Task: estimate the PET-OMat-S (machine-learned potential) result for AgMo3 in P4/mmm.
Answer: energy of formation 0.43 eV per atom

Q: What does DFT-PBEsol give for Cu3Au-type NbIr3?
A: The energy of formation is -0.62 eV per atom.

Q: What does PET-OMAD-S (machine-learned potential) give for TaWMo2 in Cmm2?
A: The energy of formation is -0.04 eV per atom.

Q: What does PET-OMAD-S (machine-learned potential) give for Ga2AlP3 in P3m1?
A: The energy of formation is -0.46 eV per atom.

Task: estimate the DFT-PBE result for ZrNbSi in P3m1.
Answer: energy of formation -0.19 eV per atom

Q: What does WC give for NiCu2Al in F-43m?
A: The energy of formation is -0.30 eV per atom.

Q: What does DFT (LDA) give for MoTaCN in P4/mmm?
A: The energy of formation is -0.61 eV per atom.

Task: estimate the PET-OMat-S (machine-learned potential) result for Ta2Ag in P-3m1.
Answer: energy of formation 0.38 eV per atom

Task: estimate the DFT-PBE result for chalcopyrite AgGaTe2.
Answer: energy of formation -0.25 eV per atom
Experimentally, it has a formation enthalpy of -140.2 kJ/mol.

Q: What does PET-OMat-S (machine-learned potential) give for SiTi3N2 in Amm2?
A: The energy of formation is -1.05 eV per atom.

Task: estimate the DFT (LDA) result for Hf2MoC2N in I4mm (remark: doubtful: it includes the strain energy of another functional's geometry).
Answer: energy of formation -1.10 eV per atom

Q: What does DFT-PBEsol give for ordered HgTe0.25Se0.75 in P-43m?
A: The energy of formation is -0.18 eV per atom.

Task: estimate the PET-OMAD-S (machine-learned potential) result for ScTi3Ru4 in Im-3m.
Answer: energy of formation -0.70 eV per atom

Q: What does PBEsol+D3 give for Zn2HgSSe2 in I-4m2?
A: The energy of formation is -0.51 eV per atom.

Task: estimate the PW91 result for ordered Cd0.5Zn0.5S0.5Se0.5 in R3m.
Answer: energy of formation -0.71 eV per atom

Q: What does DFT (LDA) give for Ir3Pt in Pm-3m (remark: doubtful: it includes the strain energy of another functional's geometry)?
A: The energy of formation is 0.10 eV per atom.

Q: What does DFT-PBEsol give for rock salt PbSe in Fm-3m?
A: The energy of formation is -0.55 eV per atom.
In experiments on PbSe (Fm-3m), the formation enthalpy is -24.6 kcal/mol (clausthalite).

Q: What does DFT-PBEsol give for NbTiN2 in P-6m2?
A: The energy of formation is -1.58 eV per atom.

Task: estimate the AM05 result for TaCo2Al in P4/mmm.
Answer: energy of formation -0.41 eV per atom

Q: What does DFT-r2SCAN give for AlB2N2P in I-4m2?
A: The energy of formation is -0.73 eV per atom.

Q: What does PET-OMAD-S (machine-learned potential) give for CdBeSSe in P3m1?
A: The energy of formation is -0.60 eV per atom.

Task: estimate the DFT-PBEsol result for LaInGe in P63/mmc.
Answer: energy of formation -0.59 eV per atom

Task: estimate the DFT-PBEsol result for Sr2ClF3 in Pn-3m.
Answer: energy of formation -3.42 eV per atom

Task: estimate the DFT-PBEsol result for ordered Ta0.5Nb0.5Ru in P4/mmm.
Answer: energy of formation -0.26 eV per atom

Task: estimate the DFT (LDA) result for YTaS4 in P2/c.
Answer: energy of formation -1.52 eV per atom

Q: What does DFT-PBEsol give for MgZnTe2 in P3m1?
A: The energy of formation is -0.59 eV per atom.

Q: What does PET-OMat-S (machine-learned potential) give for HfZrC2 in P4/mmm?
A: The energy of formation is -0.96 eV per atom.

Q: What does DFT-PBE give for AgAl3 in P4/mmm?
A: The energy of formation is -0.02 eV per atom.

Q: What does DFT-PBE give for NbRuGa2 in I-4m2 (remark: doubtful: it includes the strain energy of another functional's geometry)?
A: The energy of formation is -0.18 eV per atom.

Q: What does DFT (LDA) give for SrGaSnH in P3m1 (remark: doubtful: it includes the strain energy of another functional's geometry)?
A: The energy of formation is -0.56 eV per atom.

Task: estimate the DFT-PBEsol result for MgAu2 in Fd-3m.
Answer: energy of formation -0.32 eV per atom

Task: estimate the PET-OMAD-S (machine-learned potential) result for RuPtAgTi in F-43m.
Answer: energy of formation -0.20 eV per atom